optB88-vdW run on ZnN6 [C2], Cl substituting for Zn, 12.5% Cl finished: total spin magnetic moment of the cell = 1 μB, largest on-site spin moment = 0.184 μB
DFT-r2SCAN run on B2 MoW [Pm-3m] finished: density = 14.73 g/cm^3, average nearest-neighbor distance ⟨d_NN⟩ = 2.736 Å, average distance from Mo to its 8 nearest neighbors = 2.736 Å, average distance from W to its 8 nearest neighbors = 2.736 Å
rev-vdW-DF2 run on Ga2AlInTeSeS2 [Cm] finished: average distance from Se to its 3 nearest neighbors = 2.487 Å, average distance from Te to its 3 nearest neighbors = 2.644 Å
mBEEF run on Y2CuGa(1 1 0) slab [Fm-3m], 7.4 Å thick finished: electron work function = 3.73 eV
DFT-PBEsol run on NaTl2BiI6 [R3], Br incorporated on the I sublattice (site 1 of 2), 1 in every 18 substituted finished: computed largest spacing between adjacent energy levels near the Fermi level = 2.238 eV, computed electronic gap between occupied and empty levels = 2.238 eV
DFT-HSE06 run on Ta5MoN6 [P31m], P incorporated on the N sublattice (next to 5 Ta), 1 in every 18 substituted finished: electronic DOS in a window of about ±0.4 eV centered on the Fermi energy = 0.217 states/eV per atom
HISS run on A15 V3Sn, Mo incorporated on the vanadium sublattice, 8.33% Mo-doped finished: electronic DOS in a window of about ±0.4 eV centered on the Fermi energy = 0.606 states/eV per atom
WC run on TaW4Mo [P-3m1] finished: electronic DOS in a window of about ±0.2 eV centered on the Fermi energy = 0.381 states/eV per atom
WC run on Au2Ag [Pnma], (100) surface, 11.6 Å film finished: electronic DOS in a window of about ±0.2 eV centered on the Fermi energy = 0.324 states/eV per atom
DFT-PBEsol run on Mn6ZnGeN2 [P4/mmm], Mg incorporated on the Zn sublattice, 1 in every 4 substituted finished: ΔE_sub = 0.31 eV
DFT-HSE06 run on CaRu2As2(1 0 0) slab [I4/mmm], 6.2 Å thick finished: electronic DOS in a window of about ±0.2 eV centered on the Fermi energy = 0.325 states/eV per atom
BEEF-vdW run on YPdBC(1 0 0) slab [P4/nmm], 11.1 Å thick (remark: doubtful: it includes the strain energy of another functional's geometry) finished: γ_surf = 1.72 J m-2